gas-phase ion-pair dissociation e⁻ + HNiPr2 → (CH3)2CHNHCH(CH2)CH3⁺ (rearranged) + H⁻ + e⁻, parent molecule: diisopropylamine / PBE0-D3(BJ)//ωB97X-D3(BJ) (remark: not checked against measurements) / thermodynamic threshold (T = 0 K): 7.87 eV
amorphous InGaZnO_x (In/Ga/Zn molar ratio 1/3/6), O atom (bonded to 2 Ga and 2 Zn; 2.79 Å from the defect) at interstitial H (charge +1; as a hydroxyl; nearest metals Ga at 2.3 Å, Zn at 2.5 Å, In at 2.6 Å, In at 2.9 Å and Ga at 2.9 Å) / r²SCAN (remark: such values missed their lab check; a learned potential made the glass) / electric quadrupole coupling constant C_Q of the O-17 nucleus: 2.95 MHz / quadrupolar asymmetry: 0.59
B3 AlP, Co interstitial, at the chemical-potential limit giving the lowest formation energy, Δμ(Co) = -0.33 eV (elemental reference) / r2SCAN with HSE06 band edges (remark: a lower state may be missing; the defect may not keep this charge in a larger cell; an unsure finite-size correction; not checked against measurements) / defect formation energy of the +3 charge state for EF at the valence band edge: 0.98 eV
tetragonal P42/nmc Hf0.5Zr0.5O2 with Mn substituting 6.25% of the cation sites and charge-compensating vacancies on 3.12% of the O sites, 0 GPa, Hf15Zr15Mn2O62 quasirandom supercell, single configuration / r2SCAN+rVV10 / CN_eff(Mn): 5.2 / mean Mn bond length: 2.130 Å / CN_eff(Hf): 6.5 / mean Hf bond length: 2.130 Å / CN_eff(Zr): 6.8 / mean Zr bond length: 2.157 Å
aqueous oxidation of the Si-Si bond of SiH2-SiH2 in the ring SiH2(SiH2)3 (a cluster model of amorphous silicon) by H2O2, alternative path (not the lowest found) via multi-step oxidation, 3 extra explicit waters, 1 M etchant / PBE0-D3(BJ)/SMD//B3LYP-D4 (remark: this method missed its lab check) / overall free-energy barrier ΔG‡ (25 °C, largest climb from the reactants or any earlier minimum): 99.8 kJ/mol
low-density amorphous InGaZnO4 (5.53 g/cm³), Ga atom (bonded to 4 O at 1.82 to 1.88 Å) (the higher in coupling of 2 such), undefected host, quenched structure no. 1 / r²SCAN (remark: such values missed their lab check; a learned potential made the glass) / ⁷¹Ga QCC (C_Q): 16.8 MHz / quadrupolar asymmetry: 0.64
gas-phase dissociation Nb(NMe2)2 → Nb(NMe2) + NMe2 / ωB97M-V//ωB97X-D3(BJ) (remark: not checked against measurements) / BDE(0 K): 3.53 eV
low-density amorphous form of SiO2, reaction Si-O + H2O → Si-OH + H-O of one molecule with one Si-O bond, for one representative 1.63 Å Si–O bond, attacked Si coordinated by 4 O, leaving O by 2 Si, Si–O–Si angle 136° / rev-vdW-DF2 on r2SCAN+rVV10 geometries (remark: the same calculation in r2SCAN+rVV10 missed its lab check on reaction energies; the glass is a bond-switching model) / reaction energy ΔE referenced to the isolated molecule and the bare glass, negative if favorable: 0.39 eV
reaction C2H2* → 2 CH* on Si-terminated C49-TiSi2(021) (axes a < c < b) / harmonic transition-state theory on rev-vdW-DF2 (remark: this method missed its lab check on barriers) / lg(k_fwd/s⁻¹) at 200 °C: 6.6 / lg(k_fwd/s⁻¹) at 300 °C: 7.8 / lg(k_fwd/s⁻¹) at 400 °C: 8.6 / log10 kb (s⁻¹ per site, unit coverages) at 300 °C: 0.0 / log₁₀ of the surface reaction probability per collision from the gas phase at 300 °C: 0.0
Al(CH3)2* + WO2Cl2* → Al(CH3)2Cl* + WO2Cl* on W(110) / rev-vdW-DF2 (remark: this method missed its lab check; a pose with a barely broken bond is lower; only an estimate, as no saddle converged) / activation energy relative to the separately adsorbed reactants: 0.09 eV
clean Co(0001), reaction C2H3O2* → C2H3O* + O* at a full inhibitor layer of acetic acid (bound by AcOH → C2H3O2* + ½ H2; 6.8 per nm²), supercell area of 1.47 nm² / r2SCAN+rVV10 (remark: other bonds change too) / dTS(C–O) of the bond cleaved in the reaction: 1.82 Å / lower limit of the transition-state imaginary frequency: 337 1/cm
NiSi in Pnma, pair of Pt atoms, each substituting for Ni,, MnP structure, 96-atom host supercell / PBEsol on rescaled r2SCAN geometries (remark: not checked against measurements) / maximum binding energy among the configurations examined (attraction positive): 0.002 eV
C in Fd-3m, substitutional Mg atom, defects of charge -2, ignoring scattering from mobile carriers / PBEsol (partly with r2SCAN force constants) + T-matrix and Boltzmann transport (remark: the same calculation in r2SCAN missed its lab check on dopants that give free carriers; from a small supercell, whose images affect the defect strongly) / lattice thermal conductivity κL (300 K, 1e17 defects/cm³): 2300 W/mK / kL (300 K, defect conc. 1e18 cm⁻³): 2160 W/mK / phonon thermal conductivity at 300 K and a defect density of 1 × 10¹⁹ cm⁻³: 1540 W/mK / phonon thermal conductivity at 300 K and a defect density of 1 × 10²⁰ cm⁻³: 661 W/mK / phononic thermal conductivity at 300 K with 1 × 10²¹ defects per cubic centimetre: 236 W/mK
Si-doped rutile TiO2 (4 Si replacing Ti in 8 formula units), SQS, no configurational averaging, zero stress, space group: Cm, axes: ideal rutile cell, a ≤ b / r2SCAN+rVV10 (remark: not checked against measurements) / a-axis length: 4.394 Å / b lattice parameter: 4.394 Å / c: 2.816 Å / volume per formula unit: 27.18 Å^3 / largest deviation of α, β or γ from 90°: 0.4 °
a-Si3N4 slab terminated by NH2 (4.3 nm⁻²) and NH (4.3 nm⁻²), reaction [C3H6Cl2Si]H* + RuO4 → [C3H6Cl2Si]ORuO2(OH)* at a full inhibitor layer of trichloro(propyl)silane (bound by Si(nPr)Cl3 + H* → SiC3H7Cl2* + HCl; 2.6 per nm²), supercell area of 1.16 nm² / r2SCAN+rVV10 (remark: one patch of a glass that a learned potential made; the slab has a lower form) / d(H–O) of the reacting pair at the TS: 1.10 Å / d(C–O) of the reacting pair at the TS: 2.50 Å / d(C–H) of the reacting pair at the TS: 1.50 Å
amorphous Al2O3 with 7.2×10¹⁴ OH/cm², reaction [C6H5N]H* + HfCl4 → [C6H5N]HfCl3* + HCl at a full inhibitor layer of aniline (bound by aniline + OH* → C6H6N* + H2O; 4.5 per nm²), less one molecule per cell,, in-plane cell area 1.11 nm², pressure of the gas 10 Pa / transition-state theory on rev-vdW-DF2//r2SCAN+rVV10 (remark: not checked against measurements; one patch of a glass that a learned potential made; the slab has a lower form; with estimated vibrations) / log10 k_fwd (k_fwd in s⁻¹, adsorbed reactant) at 250 °C: -2.6
Si0.5Ge0.5(100)-(2×1) with one H on each dimer atom, after exchanging 0.8 H per nm² for Cl, removal of one surface atom as SiCl(g), cell area 1.23 nm² / r2SCAN+rVV10 (remark: not checked against measurements; an upper bound; one random arrangement of the alloy) / ΔE_removal at the most favorable site found, with any ligands drawn from the surface: 5.75 eV
Cu2ScAl in Fm-3m / r2SCAN + Boltzmann transport (remark: this method missed its lab check) / resistivity due to electron-phonon scattering at 295 K: 13.3 μΩ·cm / resistivity due to electron-phonon scattering at 373 K: 17.1 μΩ·cm / resistivity due to electron-phonon scattering at 673 K: 31.6 μΩ·cm
*CH2CH + *O → *CH2C + *OH on Pt(111) / RPBE//rev-vdW-DF2 (remark: not checked against measurements) / reaction energy relative to isolated adsorbed species, without coadsorbate interactions: -0.25 eV
gaseous AlF3(OMe2), name: (dimethyl ether)trifluoroaluminium / ωB97M-V//ωB97X-D3(BJ) (remark: the ion is at best metastable) / contribution of aluminum 3s atomic orbitals to the molecular orbital holding the excess electron in the dissociated anion: 44 % / contribution of aluminum 3p atomic orbitals to the molecular orbital holding the excess electron in the dissociated anion: 33 % / contribution of fluorine 2p atomic orbitals to the molecular orbital holding the excess electron in the dissociated anion: 13 % / portion of the attached electron's MO in the fragmented anion not spanned by the occupied free-atom shells: 8 % / excess-electron orbital RMS radius, dissociated anion: 1.9 Å
2×2 Ga adatom structure of clean GaN(000-1), reaction Al(CH3)3(g) → Al(CH3)2* + CH3* (dissociative adsorption; Al(CH3)2 goes to the N rest atom and CH3 to the Ga adatom) at an adatom and the nearest rest atom (bare Ga and bare N), surface supercell of 1.05 nm² / r2SCAN+rVV10 / ΔZPE‡ (transition state minus adsorbed state): 0.00 eV / zero-point correction to ETS, with the separated reactants as the zero of energy: 0.00 eV / ΔZPE_ads before reaction: 0.00 eV / ΔE_ZPE of the product state, referenced to the separated reactants: 0.03 eV
appearance of O⁺ from gaseous MoOS under electron impact (co-products: MoS + 2 e⁻) / ωB97M-V//ωB97X-D3(BJ) (remark: not checked against measurements) / thermodynamic threshold (T = 0 K): 19.95 eV
O-site vacancy in amorphous quaternary In–Ga–Zn–O, In:Ga:Zn = 1:1:4, 156-atom supercell, sample 3 / r²SCAN (remark: a learned potential made the glass; not checked against measurements) / average relative energy across all O sites, each only locally relaxed, with the most stable configuration found as zero, charge +2: 1.38 eV / std. dev. of the energy over all O sites, charge +2, locally relaxed structures: 0.58 eV
gaseous GaC4H13N2 in the saturated vapor over solid Ga2(C2H7N2)2(Me)4 (C2H7N2 has SMILES CN(C)[NH-]), molecular crystal in the P-1 structure, primitive cell of 1 formula unit / PBE0-D4//rev-vdW-DF2 (remark: the same calculation in rev-vdW-DF2 missed its lab check on differences between like compounds; melting and decomposition are ignored; this method overstates metal-organics' vapor pressures, on average over tenfold) / vapor mole fraction yi at P_sat = 1 Torr: 8.9e-08
clean Cu(111), inhibitor layer of phenol (bound by phenol → C6H5O* + ½ H2), supercell area of 1.48 nm² / r2SCAN+rVV10 (remark: this method missed its lab check on layers' densities and losses) / reaction energy per added molecule from 0 to 0.7 per nm²: -0.79 eV / reaction energy per added molecule from 0.7 to 1.3 per nm²: -0.85 eV / reaction energy per added molecule from 1.3 to 2 per nm²: -0.80 eV / reaction energy per added molecule from 2 to 2.7 per nm²: -0.61 eV / reaction energy per added molecule from 2.7 to 3.4 per nm²: -0.66 eV / reaction energy per added molecule from 3.4 to 4 per nm²: -0.52 eV
NiSi2, (113) surface, fluorite structure, unreconstructed, vicinal to (111), terraces terminated by a complete Si-Ni-Si trilayer, third most stable edge termination in PBEsol at mid-range chemical potentials, lowest-coordinated atom 4-fold Ni, Si deficit of 1 per period relative to bulk plus terraces / GGA-PBEsol (remark: not checked against measurements) / surface formation energy (chemical potentials midway between the pure elements' limits): 1.76 J/m^2
wurtzite AlN in P63mc, vacancy of Al next to interstitial H, charge -1, spin 1/2, about Cs symmetry, nucleus: N with 4 Al at 1.89 to 1.93 Å, 2.87 Å from the atom with the most spin, mean of 2 alike / DD-PBE0 on HSE06 geometries / isotropic part of the nitrogen-14 hyperfine tensor: 3.98 MHz / nitrogen-14 anisotropic hyperfine parameter (A∥ − a)/2: 2.14 MHz / e²Qq/h (¹⁴N): 0.13 MHz / Voronoi atomic spin population ρ: 0.037 electrons
gas-phase reaction MoF6 → MoF5 + F / CCSD(T)//PBE0-D3(BJ) / BDE at 298 K: 351.7 kJ/mol
neutral Mn atom interacting with a neutral Rh atom in vacuum, zero of energy at infinitely separated atoms, lowest electronic state obtained / scalar-relativistic PBE0 (remark: not checked against measurements) / pair potential V(r) at r = 2 Å: -1.097 eV
subsurface interstitial N under the Rh(111) surface, the most weakly bound atom of an adsorbed layer of 5.3 N atoms/nm² (3 per cell), with the others left on the surface, most stable site up to 2.15 Å deep / RPBE on rescaled rev-vdW-DF2 geometries (remark: the same calculation in rev-vdW-DF2 missed its lab check on pure metals) / relative energy (on-surface nitrogen taken as zero): 1.41 eV
monolayer In2Se3 with the α-In2Se3-type structure, εxx = εyy = +4%, uniform P → −P switching in a fixed cell / GGA-PBEsol (remark: not checked against measurements) / switching barrier: 98.64 meV per 5-atom cell
Ir in Fm-3m, Ir-site Li at the (111) ISF / r²SCAN (remark: this method missed its lab check) / Δγ per 1% of sites (dilute random solution estimate): -26.5 mJ/m²